Calculations on the (1 1 0) surface plane of iron (Fe) (Im3̄m) (thickness t = 13.6 Å) with LDA yield a degree of spin polarisation around EF of 22.23 % and a maximum site-projected spin moment of 2.166 μB.